DFT results

zinc azide (C2)
functional: HSE06
energy of formation: 0.47 eV/atom
experimental value: Zn(N3)2 (phase not stated): formation enthalpy = 52 kcal/mol (298.15 K)

Dy$_4$Mg$_2$ZrSiO$_{12}$ (P$\bar{1}$)
functional: r2SCAN
energy of formation: -3.54 eV/atom

HoAu intermetallic (Cmcm)
functional: r2SCAN
energy of formation: -1.00 eV/atom

MgAs$_2$Te$_2$Se$_2$ (R$\bar{3}$m)
functional: vdW-DF-cx
energy of formation: -0.39 eV/atom

potassium zinc gallium phosphide KZnGa$_3$P$_4$ (R3m)
functional: PBEsol
energy of formation: -0.39 eV/atom

Al$_6$As$_4$O$_{15}$ (P$\bar{1}$)
functional: r2SCAN
energy of formation: -2.47 eV/atom

lutetium tungsten boride LuWB$_4$ (Pbam)
functional: r2SCAN
energy of formation: -0.64 eV/atom

ScPtBi intermetallic (F$\bar{4}$3m)
functional: r2SCAN
energy of formation: -1.06 eV/atom